Computed values

Formula & Space group & Theory & Heat of formation [eV atom⁻¹] \\
\hline
LiLuPtPb & F-43m, No. 216 & r2SCAN meta-GGA & -0.8 \\